Sb substituting for Mg (site 1 of 2) in Mg3CdO4 in Pmn21 (1 in 12) was studied in PET-OMat-S+D3(BJ) (machine-learned potential), where its substitution energy equals 4.76 eV.

Within optB88-vdW, Cl substituting for O (site 3 of 4) in La-123 in P4mm (sublattice concentration 1/28) is found to have a density of states within about 0.4 eV of the Fermi level of 0.370 states/eV per atom.

Within DFT (r2SCAN), CoIrIn₄ in I422 (remark: doubtful) is found to have an energy of mixing from IrIn2 and CoIn2 in the I4/mcm structure of 20.43 meV/atom.

A neutral vacant C site (site 2 of 3) in Ge₄Si₅C₃ in P3m1 (36-atom simulation cell) was studied in hybrid DFT (HSE06), where its density of states within about 0.4 eV of the Fermi level equals 0.190 states/eV per atom.

A (101̄0) slab of Mn₂Ga₂Ge in P3̄m1 (3.5 Å thick layer) was studied in DFT-PBEsol, where its work function equals 4.42 eV.

AuO in P21/c was studied in SCAN+rVV10, where its calculated smallest direct gap equals 0.636 eV.

Within AM05, the (10-10) surface of TaCrAlC in P63mc (12.9 Å film) (remark: doubtful: it includes the strain energy of another functional's geometry) is found to have a surface energy of 3.35 J/m2.

Within DFT (r2SCAN), a (100) slab of Ti₃CN₂ in P4/nmm (9.0 Å thick layer) is found to have a surface energy of 3.28 J/m2.